WC gives D019 SnNi₃(101̄0) surface (thickness t = 4.5 Å) (remark: doubtful: it includes the strain energy of another functional's geometry) a surface energy per unit area of 1.72 J m⁻².
PET-MAD-S 1.6 (machine-learned potential) gives ZnPdTi₂(100) surface (space group I4/mmm) (thickness t = 7.7 Å) a surface energy per unit area of 1.87 J m⁻².
HSE06 hybrid DFT predicts that ZrScSi(100) surface (space group P4/nmm) (thickness t = 16.0 Å) (remark: doubtful: it includes the strain energy of another functional's geometry) has a surface energy per unit area of 1.68 J m⁻².
PET-OMat-S (machine-learned potential) gives ZnMgS₂(001) surface (space group Pnma) (thickness t = 13.7 Å) a surface energy per unit area of 0.43 J m⁻².
MS-B86bl gives PdCaAs₂(001) surface (space group Cmcm) (thickness t = 4.6 Å) (remark: doubtful: it includes the strain energy of another functional's geometry) a surface energy per unit area of 0.51 J m⁻².
r2SCAN meta-GGA gives the (110) surface of BaAg2Sb2 (space group P4/nmm) (7.2 Å film) a surface energy per unit area of 0.60 J m⁻².
DFT (PBEsol) gives NiPt₄Fe₄(110) surface (space group I4/mmm) (thickness t = 11.4 Å) a surface energy per unit area of 2.53 J m⁻².
PET-OMAD-S (machine-learned potential) gives Pd₂Mo(0001) surface (space group R3̄m) (thickness t = 20.2 Å) a surface energy per unit area of 1.12 J m⁻².
r²SCAN+SOC gives HgCd₂S₂Se(100) surface (space group Cmc2₁) (thickness t = 12.6 Å) (remark: doubtful: it includes the strain energy of another functional's geometry) a surface energy per unit area of 0.40 J m⁻².
DFT-LDA predicts that Cu₂Ni₂Ru(101̄1) surface (space group R3̄m) (thickness t = 8.8 Å) (remark: doubtful: it includes the strain energy of another functional's geometry) has a surface energy per unit area of 2.60 J m⁻².
BLYP gives the (100) surface of Zn4O3S (space group I-42m) (11.9 Å film) (remark: doubtful: it includes the strain energy of another functional's geometry) a surface energy per unit area of 1.55 J m⁻².
HSE06 hybrid DFT gives the (001) surface of BiF2Cl (space group Cmcm) (7.2 Å film) a surface energy per unit area of 0.20 J m⁻².